Computed values

AuMn3N in P-4m2, No. 115 by r2SCAN => cell volume per atom 13.1 Å³ per atom
LiNO2 in Imm2, No. 44 by GAM => theoretical minimum direct band gap 2.503 eV